When the scandium uranium sulfide Sc7U2S10 [Pm, No. 6] is calculated with r²SCAN, the calculated band gap is 0.00 eV.
When PtBrCl [P-1, No. 2] is calculated with HSE06+D3, the calculated band gap is 1.98 eV.
When RbZrAsS [R3m, No. 160] is calculated with HSE06, the calculated band gap is 0.89 eV.
We ran r2SCANh on LuZr2O5F [Imm2, No. 44] and found that its calculated band gap is 5.28 eV.
When CaTa2O6 (calcium metatantalate) [P4/mmm, No. 123] is calculated with r²SCAN, the calculated band gap is 2.60 eV. In experiments on CaTa2O6 (phase not stated), the band gap is 4.0 eV.
When LiAsSe [P2_1/m, No. 11] is calculated with HSE06, the calculated band gap is 0.00 eV.
When intermetallic Pa2Rh2Sn [P4/mbm, No. 127] is calculated with r²SCAN, the calculated band gap is 0.00 eV.
When double perovskite Ba2ScNbO6 [Fm-3m] is calculated with HSE06, the calculated band gap is 4.23 eV.
When Ba3(AsO4)2 (barium orthoarsenate) [R-3m, No. 166] is calculated with HSE06, the calculated band gap is 6.28 eV.
When Mg(OH)2·H2O [C2, No. 5] is calculated with HSE06, the calculated band gap is 5.28 eV.
When Rb2AgPdI6 [P21/c] is calculated with HSE06, the calculated band gap is 0.00 eV.
We ran HSE06 on Cs2Ti2O5 (cesium dititanate) [C2/m, No. 12] and found that its calculated band gap is 5.17 eV.